formula  space group  case  method  remark  result
FeNi5Ga2  I4/mmm  -  DFT (PBEsol)  without LO-TO splitting  highest optical phonon frequency at Γ 272 1/cm
(0 1 0)-oriented orthorhombic Cs3NaTe4 surface  Immm  9.7 Å thick  MACE-MPA-0 (machine-learned potential)  -  surface energy σ 0.26 J m-2
YAgAl4Ge2  R-3m  (11-20) surface, 10.5 Å film  r2SCAN meta-GGA  -  work function 4.33 eV
monoclinic HfNb2C2  C2/m  substitutional sodium on the hafnium site (Na_Hf), 1/7 substitution  vdW-DF3-opt2  doubtful: it includes the strain energy of another functional's geometry  substitutional energy 4.53 eV
SiP  -  neutral phosphorus on the silicon site (P_Si) in a sheet, simulation box of 64 atoms  r2SCAN meta-GGA  -  work function 4.26 eV
tetragonal TiMnRh2  P4/mmm  neutral manganese on the rhodium site (Mn_Rh), 32-site supercell, all Δμ = 0 relative to the elemental phases  MACE-MPA-0 (machine-learned potential)  -  E_form 1.15 eV
orthorhombic MoIr2Co  Cmcm  substitutional rhodium on the cobalt site (Rh_Co), 1/8 substitution  r2SCAN meta-GGA  -  average DOS within approximately ±0.4 eV of the Fermi level 0.799 states/eV per atom
(1 1 0)-oriented monoclinic CrTi2Te4 surface  C2/m  3.6 Å thick  DFT (PBEsol)  -  work function 4.62 eV
CaOBr  -  substitutional chlorine on the bromine site (Cl_Br) in a sheet, 1/8 substitution  r²SCAN+rVV10  doubtful  CBM depth below vacuum 4.37 eV
orthorhombic Zn2PN3  Cmc21  substitutional cobalt on the phosphorus site (Co_P), 1/6 substitution  HSE06 hybrid DFT  -  a-axis lattice constant 9.362 Å; b-axis lattice constant 5.459 Å; c-axis length 4.967 Å; doped-site bond distance d_avg, averaged over the 4 nearest neighbours 1.758 Å; per-atom volume change ΔV/V0 0.936 %
(1 0 1)-oriented tetragonal Ir2NiO6 surface  P42/mnm  8.0 Å thick  optB88-vdW  -  net magnetization 0.06 μB per atom
Mg2Cd3S3Se2  Imm2  (100) surface, 4.2 Å film  r2SCAN meta-GGA  -  surface energy σ 0.42 J m-2
(1 0 1)-oriented tetragonal Rh4Pt5Zn surface  P4/mmm  8.1 Å thick  BEEF-vdW  doubtful: it includes the strain energy of another functional's geometry  surface energy σ 1.93 J m-2
LiAgC2  P-6m2  (11-20) surface, 7.5 Å film  r2SCAN meta-GGA  -  surface energy σ 0.33 J m-2
tetragonal PdZn3  I4/mmm  neutral zinc on the palladium site (Zn_Pd), 36-atom supercell, Zn-rich conditions  optPBE-vdW  doubtful: it includes the strain energy of another functional's geometry  E_form 0.26 eV
Sn5Ge2Si5  P3m1  neutral Ge-on-Sn antisite (site 4 of 5), 36-atom cell, from the pure elements  DFT (PBEsol)  -  E_form -0.14 eV